Computed values

compound & symmetry & functional & result \\
\hline
Ra$_2$OBrF & No. 156 & r²SCAN+rVV10 & mean Bader basin volume (Ra) 31.2 Å³; mean Bader basin volume (O) 21.9 Å³; mean Bader basin volume (Br) 41.5 Å³; mean Bader basin volume (F) 16.1 Å³ \\
Ti4Nb2C3P3 & C2/c & DFT-r2SCAN & states at the Fermi level per eV per atom of its element (Ti 3d) 0.52; states at the Fermi level per eV per atom of its element (Nb 4d) 0.47; states at the Fermi level per eV per atom of its element (C 2p) 0.066; states at the Fermi level per eV per atom of its element (P 3p) 0.13 \\
C$_{11}$H$_{17}$FN$_8$O$_3$ & No. 2 & r²SCAN+rVV10 shifted to the HSE06 gap & refractive index at 589 nm (at 56° from c) 1.48; refractive index at 589 nm (at 41° from c) 1.85; refractive index at 589 nm (at 30° from b) 1.95 \\
MnRuAs & P-62m & DFT-r2SCAN & plasma frequency 2.89 eV; rms Fermi velocity 4.93 ×10⁵ m/s; resistivity times mean free path 29.7 ×10⁻¹⁶ Ω m²; lowest plasma frequency 2.10 eV; highest plasma frequency 4.04 eV; resistivity times mean free path along best axis 15.1 ×10⁻¹⁶ Ω m² \\
Ti$_2$NbMo & No. 63 & DFT-r2SCAN & interband ε2 (0.5 eV) 103; interband ε2 (0.75 eV) 60; interband ε2 (1 eV) 49; interband ε2 (1.25 eV) 44; interband ε2 (1.5 eV) 31; interband ε2 (2 eV) 20 \\
SrPt$_2$Ge$_2$ & No. 129 & DFT-r2SCAN & width of hyperbolic range 0.00 eV; mean interband ε2 from 800 to 2500 nm 36 \\
Ti$_2$RuPdSb$_2$ & No. 122 & DFT-r2SCAN & nearest neighbours (Ti–Ru) 2.62 Å; nearest neighbours (Ru–Sb) 2.65 Å; nearest neighbours (Pd–Sb) 2.67 Å \\
TlMn3(CO3)4 & R32 & DFT-HSE06 & theoretical band gap 0.73 eV \\